First-principles data

| Crystal | System | Method | Remark | Result |
|---|---|---|---|---|
| the reaction RuO(chd)* → RuO* + chd* on Ru(0001) | chd: 1,3-cyclohexadiene | harmonic transition-state theory on RPBE//rev-vdW-DF2 | an adsorbate's ring lies on the surface, and has nearly left its metal; the barrier may be too low, as DFT didn't follow the whole path | log10 of the forward rate coefficient in s⁻¹ at 200 °C 2.3; log10 of the forward rate coefficient in s⁻¹ at 300 °C 4.2; log10 of the forward rate coefficient in s⁻¹ at 400 °C 5.5 |
| *CH2CH(O)CCH → *CHCCH(CH)O + *H over Ir(100) | - | harmonic transition-state theory on r²SCAN+rVV10//rev-vdW-DF2 | the same calculation in rev-vdW-DF2 missed its lab check on barriers | log10 of the forward rate coefficient in s⁻¹ at 200 °C 9.8; log10 of the forward rate coefficient in s⁻¹ at 300 °C 10.4; log10 of the forward rate coefficient in s⁻¹ at 400 °C 10.9; log10 of the backward rate constant in site⁻¹ s⁻¹ at 300 °C and unit coverages 6.8 |
| elementary step *CH2CCH2 → *CH2CCH + *H on tetragonal-phase MoSi2(110) with mixed Mo/Si termination | - | harmonic transition-state theory on rev-vdW-DF2 | this method missed its lab check on barriers | log10 of the forward rate coefficient in s⁻¹ at 200 °C 8.1; log10 of the forward rate coefficient in s⁻¹ at 300 °C 9.1; log10 of the forward rate coefficient in s⁻¹ at 400 °C 9.7; log10 of the backward rate constant in site⁻¹ s⁻¹ at 300 °C and unit coverages 9.1; log₁₀ of the surface reaction probability per collision from the gas phase at 300 °C 0.0 |
| bond scission in SiH3CH3* yielding SiH2CH3* + H* on Si-terminated NiSi2(111) after adsorption of an additional 15.6 Si atoms nm⁻² | in-plane cell area 1.15 nm² | harmonic transition-state theory on optB88-vdW//rev-vdW-DF2 | the same calculation in rev-vdW-DF2 missed its lab check on clean surfaces' barriers | log10 of the forward rate coefficient in s⁻¹ at 200 °C 3.2; log10 of the forward rate coefficient in s⁻¹ at 300 °C 4.7; log10 of the forward rate coefficient in s⁻¹ at 400 °C 5.7; log₁₀ of the surface reaction probability per collision from the gas phase at 300 °C -7.4 |
| the reaction N2* → 2 N* on Rh(211) precovered with 9.4 NH per nm² | 1.07 nm² cell | harmonic transition-state theory on optB88-vdW//rev-vdW-DF2 | the same calculation in rev-vdW-DF2 missed its lab check on clean surfaces' barriers; the barrier may be too high, as the path starts above the reactants' lowest state; the layer rearranges into a higher form than its reference, and a lower one may exist | log10 of the forward rate coefficient in s⁻¹ at 200 °C -19.1; log10 of the forward rate coefficient in s⁻¹ at 300 °C -13.8; log10 of the forward rate coefficient in s⁻¹ at 400 °C -10.1; log10 of the reactive sticking probability at 300 °C, assuming no blocking by the layer -26.6 |
| Al(CH3)2* + Ti(CH3)Cl3* -> Al(CH3)2Cl* + Ti(CH3)Cl2* on Al-terminated Al3Ti (110) | - | harmonic transition-state theory on r²SCAN+rVV10//rev-vdW-DF2 | the same calculation in rev-vdW-DF2 missed its lab check on barriers; further bonds break past the saddle | log₁₀(k1/s⁻¹), forward step, per site with θ = 1 for each adsorbed reactant, T = 200 °C 8.5; log₁₀(k1/s⁻¹), forward step, per site with θ = 1 for each adsorbed reactant, T = 300 °C 9.2; log₁₀(k1/s⁻¹), forward step, per site with θ = 1 for each adsorbed reactant, T = 400 °C 9.6 |
| the reaction Mo(CH2CHCHCH2)3* → Mo(CH2CHCHCH2)2* + CH2CHCHCH2* on Mo(110) precovered with 11.4 O per nm² | 1.75 nm² cell | harmonic transition-state theory on r²SCAN+rVV10//rev-vdW-DF2 | the same calculation in rev-vdW-DF2 missed its lab check on clean surfaces' barriers; the layer has a lower arrangement that the search missed; the barrier may be far too high, as the path may not begin at the reactant's lowest pose; the layer rearranges into a higher form than its reference, and a lower one may exist; only an estimate, as no saddle converged; may be too fast, as any rise to the separated fragments isn't counted | log10 of the forward rate coefficient in s⁻¹ at 200 °C -7.1; log10 of the forward rate coefficient in s⁻¹ at 300 °C -3.5; log10 of the forward rate coefficient in s⁻¹ at 400 °C -0.9 |
| reaction Ru(acac)(CO)* → Ru(acac)* + CO* on Al/Ru-terminated RuAl(110) | acac: acetylacetonate | harmonic transition-state theory on RPBE//rev-vdW-DF2 | - | log10 of the forward rate coefficient in s⁻¹ at 200 °C 9.1; log10 of the forward rate coefficient in s⁻¹ at 300 °C 9.9; log10 of the forward rate coefficient in s⁻¹ at 400 °C 10.5; log10 of the backward rate constant in site⁻¹ s⁻¹ at 300 °C and unit coverages 6.1 |
| the reaction SiH3SiH2SiH2* → SiH3SiH2* + SiH2* on Co/Si-terminated CoSi2(110) | - | harmonic transition-state theory on RPBE//rev-vdW-DF2 | a bond is so stretched that an adsorbate may be little more than its pieces; the barrier may be far too high, as the path may not begin at the reactant's lowest pose | log10 of the forward rate coefficient in s⁻¹ at 200 °C 7.2; log10 of the forward rate coefficient in s⁻¹ at 300 °C 8.3; log10 of the forward rate coefficient in s⁻¹ at 400 °C 9.0; log10 of the backward rate constant in site⁻¹ s⁻¹ at 300 °C and unit coverages 4.6 |
| CH3CHCH2* → CH3CHCH* + H* on the Si/Ti-terminated C54-TiSi2(131) surface (lattice parameters a < b < c) | - | harmonic transition-state theory on optB88-vdW//rev-vdW-DF2 | the same calculation in rev-vdW-DF2 missed its lab check on barriers | log10 of the forward rate coefficient in s⁻¹ at 200 °C 4.9; log10 of the forward rate coefficient in s⁻¹ at 300 °C 6.3; log10 of the forward rate coefficient in s⁻¹ at 400 °C 7.3; log10 of the backward rate constant in site⁻¹ s⁻¹ at 300 °C and unit coverages 4.7; log₁₀ of the surface reaction probability per collision from the gas phase at 300 °C -1.1 |
| SiHCl3* → SiCl3* + H* on Ni/Si-terminated NiSi(111) with 1.9 Me-amd per nm² | 1.54 nm² cell, Me-amd: N,N'-dimethylacetamidinate | harmonic transition-state theory on r²SCAN+rVV10//rev-vdW-DF2 | the same calculation in rev-vdW-DF2 missed its lab check on clean surfaces' barriers; the layer rearranges into a higher form than its reference, and a lower one may exist; the search may have missed a lower arrangement of the layer; may be too fast, as any rise to the separated fragments isn't counted | log10 of the forward rate coefficient in s⁻¹ at 200 °C 5.7; log10 of the forward rate coefficient in s⁻¹ at 300 °C 6.8; log10 of the forward rate coefficient in s⁻¹ at 400 °C 7.5 |
| reaction Co(CH3CH(CH2)CH3)(tmeda)Cl* → Co(CH3C(CH2)CH3)(tmeda)Cl* + H* on Al/Co-terminated CoAl(110) | tmeda: tetramethylethylenediamine | harmonic transition-state theory on r²SCAN+rVV10//rev-vdW-DF2 | the same calculation in rev-vdW-DF2 missed its lab check on barriers; a bond is so stretched that an adsorbate may be little more than its pieces; the energy of spin polarization is rev-vdW-DF2's; may be too high, as its change with spin is borrowed; the barrier may be far too high, as the path may not begin at the reactant's lowest pose; the slab's lower magnetic state isn't used | log10 of the forward rate coefficient in s⁻¹ at 200 °C 5.6; log10 of the forward rate coefficient in s⁻¹ at 300 °C 6.9; log10 of the forward rate coefficient in s⁻¹ at 400 °C 7.8; log10 of the backward rate constant in site⁻¹ s⁻¹ at 300 °C and unit coverages 3.2 |